| crystal | space group | system | method | remark | result |
|---|---|---|---|---|---|
| lautite (CuAsS) | - | neutral point defect S_Cu, 24-atom cell, from the pure elements | PBEsol | - | formation enthalpy 1.9 eV |
| L11 PtPd | - | point defect Au_Pt, 1 in 16 | r2SCAN | doubtful: it includes the strain energy of another functional's geometry | substitution energy E_sub 0.2 eV |
| GaAlO₃(112̄0) surface | R3c | 4.9 Å film | PET-OMAD-S (machine-learned potential) | - | specific surface energy 1.7 J/m² |
| Bi₂Sb₂Se₃Te₃ | - | 2D form | SCAN | doubtful | ionisation energy 5.8 eV |